Q: What does PET-OMAD-S+D3(BJ) (machine-learned potential) give for Al2GaS3 (space group C2/m, No. 12)?
A: The shear modulus (Hill average) is 18.14 GPa, the Young's modulus (Hill average) is 46.27 GPa, the highest zone-centre vibration of the computed cell is 471.4 cm⁻¹, the energy of mixing from GaS and AlS in the C2/m structure is -3.289 meV/atom and the Poisson's ratio (Hill average) is 0.276.

Task: estimate the MACE-MPA-0 (machine-learned potential) result for Ge2SnClF7 (space group Cm, No. 8) (remark: doubtful: it includes the strain energy of another functional's geometry).
Answer: energy of mixing from Ge2SnF8 and Ge2SnCl8 in the C2/m structure -9.785 meV/atom

Q: What does r²SCAN give for Ta2VMn2Co (space group Cmcm, No. 63)?
A: The formation energy is -0.06 eV/atom.

Task: estimate the vdW-DF3-opt1 result for a SrPdCuAsSb(100) slab (space group P4/nmm, No. 129) (9.0 Å thick) (remark: doubtful).
Answer: density of states within about 0.2 eV of the Fermi level 0.389 states/eV per atom

Task: estimate the PET-OMat-S (machine-learned potential) result for Al2GeTe (space group I-42d).
Answer: elastic constant C44 33.66 GPa, Poisson's ratio (Hill average) 0.261, longitudinal speed of sound in a polycrystal 4.626 km/s, transverse speed of sound in a polycrystal 2.630 km/s and elastic Debye temperature 288.5 K

Task: estimate the HSE06 result for the neutral Sn self-interstitial in CaY2SnN (space group P4/mmm, No. 123) (30-site supercell, all Δμ = 0 relative to the elemental phases) (remark: doubtful: it includes the strain energy of another functional's geometry).
Answer: formation energy 1.91 eV

Q: What does MACE-MPA-0 (machine-learned potential) give for VRuCoGa (space group F-43m, No. 216)?
A: The lowest optical phonon at the zone centre (negative if imaginary) is 197.0 cm⁻¹.

Task: estimate the HSE06 result for a TlAuI6(010) slab (space group C2/m, No. 12) (11.2 Å thick).
Answer: theoretical band gap 2.11 eV

Task: estimate the PET-OMAD-S (machine-learned potential) result for neutral Bi on the Te site in Y4GeBi2Te (space group P2/m, No. 10) (32-site supercell, all Δμ = 0 relative to the elemental phases).
Answer: formation energy 1.33 eV

Task: estimate the r²SCAN result for ζ′-Ag2Ga (remark: doubtful: the k-mesh, or the interpolation on it, may be too coarse).
Answer: lattice constant a 7.713 Å and lattice constant c 2.928 Å

Task: estimate the PET-OMAD-S (machine-learned potential) result for an In2GaN3(10-10) slab (space group P-3m1, No. 164) (8.3 Å thick).
Answer: surface energy 1.94 J/m2

Q: What does r²SCAN give for Co2PdSe4 (space group C2/m, No. 12)?
A: The volume is 17.7 Å³/atom.

Task: estimate the WC result for neutral Ca on the Ga site (4-fold site) in CaAuZnGa2 (space group Imm2, No. 44) (25-site supercell, all Δμ = 0 relative to the elemental phases) (remark: doubtful: it includes the strain energy of another functional's geometry).
Answer: formation energy 0.68 eV

Task: estimate the OFR2 result for a neutral O interstitial defect in BaAg2Al2 (space group P4/nmm, No. 129) (30-site supercell, all Δμ = 0 relative to the elemental phases) (remark: doubtful: it includes the strain energy of another functional's geometry).
Answer: formation energy -4.07 eV

Task: estimate the r²SCAN result for neutral Sn on the Pd site (next to 1 In, 4 Mn and 3 Sn) in Mn2Pd4InSn (space group R-3m, No. 166) (supercell of 32 atoms).
Answer: density of states within about 0.4 eV of the Fermi level 0.378 states/eV per atom, spin polarisation near the Fermi level -22.03 %, net spin moment of the cell 34.38 μB and largest spin moment on one atom 4.123 μB

Task: estimate the GGA-PBEsol result for a BaNCOI(001) slab (space group Pnma, No. 62) (17.7 Å thick).
Answer: surface energy 0.32 J/m2